Simulation summary

YCuZn (Cmcm) / WC (remark: doubtful: it includes the strain energy of another functional's geometry) / formation energy -0.32 eV per atom